{"formula": "Nb2Si3C5", "sg": "#156", "case": "neutral missing C atom (VC) (site 1 of 5), 40-atom cell", "xc": "r2SCAN meta-GGA", "average outward displacement of the defect's nearest neighbors [Å]": 0.223, "greatest distance moved by any host atom [Å]": 0.584}
{"formula": "Fe2Ni5", "sg": "C2/m", "case": "(100) surface, 5.0 Å film", "xc": "r2SCAN meta-GGA", "electron work function [eV]": 4.6}
{"formula": "Ba4Ca3Mg", "sg": "P4/mmm", "xc": "DFT (PBEsol)", "unit-cell parameter a [Å]": 4.416, "c-axis lattice parameter [Å]": 19.24}
{"formula": "(100) PtRh2Fe surface", "sg": "#119", "case": "3.8 Å film", "xc": "PBEsol+SOC", "magnetic moment per atom [μB/atom]": 1.0}
{"formula": "(001) Ag6Au2Mn surface", "sg": "#12", "case": "12.1 Å film", "xc": "r2SCAN+rVV10", "E_surf [J m-2]": 1.3}
{"formula": "Sn2Pb2MgS5", "sg": "#160", "xc": "MN15", "theoretical maximum bandgap in the neighbourhood of the Fermi energy [eV]": 1.635, "theoretical energy of the lowest unoccupied state relative to the highest occupied state [eV]": 1.635}
{"formula": "MoN", "sg": "P3m1", "case": "Zn substituting for Mo, 1 in 18", "xc": "DFT (PBEsol)", "substitutional energy [eV]": 0.8}
{"formula": "TiPt2Cu", "sg": "I4/mmm", "case": "(100) surface, 5.8 Å film", "xc": "DFT (PBEsol)", "electron work function [eV]": 4.9}
{"formula": "Ru2CaO6", "sg": "#162", "case": "neutral antisite Ca on the Ru sublattice (CaRu), 27-atom cell", "xc": "HISS", "net magnetic moment of the simulation cell (spin only) [μ_B]": 0.000, "largest atomic spin magnetic moment [μ_B]": 1.884}
{"formula": "(110) La2MgO4 surface", "sg": "#64", "case": "7.5 Å film", "xc": "DFT (PBEsol)", "E_surf [J m-2]": 1.3}
{"formula": "PdNi3GeSi3", "sg": "R3", "xc": "HSE06 hybrid DFT", "density of electronic states g(E) within roughly 0.4 eV on either side of the Fermi level [states/eV per atom]": 0.278}
{"formula": "Al4In2N5As", "sg": "#156", "case": "substitutional Pb on the In site (PbIn) (site 2 of 2), 1 in 8", "xc": "HSE06 hybrid DFT", "theoretical energy of the lowest unoccupied state relative to the highest occupied state [eV]": 0.000}